Computed values

We ran r2SCAN meta-GGA on O vacancy decorated with 2 H atoms near the amorphous HfO2/amorphous SiO2 interface (5.5 Å into the amorphous SiO2 from interface 1) (remark: one site in one model; the passivant doesn't stay bonded at the defect; its depth differs with its charge; the same calculation in HSE06 missed its lab check) and found that its transition level above valence band of amorphous HfO2 (+2/0) is 1.97 eV.

When hydrogen interstitial close to the amorphous HfO2/amorphous Al2O3 interface (1.9 Å into the amorphous Al2O3 from interface 1, bonded to 1 O at charge +1, bonded to 2 Al at charge -1) is calculated with HISS (remark: one site in one model; a metastable level in HSE06; the H stays a proton, with its electrons on the stack's own atoms; not converged with the cell's size; the same calculation in HSE06 missed its lab check), the transition level above valence band of amorphous HfO2 (0/-1) is 2.90 eV.

We ran HSE06+D3(BJ) on a W vacancy near the interface of amorphous HfO2 on monolayer WS2 (3.1 Å into the monolayer WS2 from interface 2, at a site bonded to 6 S) (remark: one site in one model; the carrier is trapped on other atoms nearby; this method missed its lab check) and found that its transition level above valence band of amorphous HfO2 (-2/-3) is 3.15 eV and its transition level below conduction band of amorphous HfO2 (-2/-3) is 2.41 eV.